With transition-state theory on RPBE-D3(0) on r2SCAN+rVV10 geometries, we obtain for a single Br atom on freestanding graphene with a pore formed by removing one C₆ ring and replacing the 6 edge atoms with N (remark: not checked against measurements; rough, by a factor of ten or more; no tunnelling) a lg(k_cross/s⁻¹) for the barrier through the sheet (from the landing site, 25 °C) of 2.2 and a lg(k_cross/s⁻¹) for the barrier through the sheet (from the landing site, 400 °C) of 7.7.